Calculations on YHfAg6 [Pmm2] with r2SCAN meta-GGA yield a width of the hyperbolic region of 0.00 eV and an average imaginary part of the interband relative permittivity (800–2500 nm) of 34.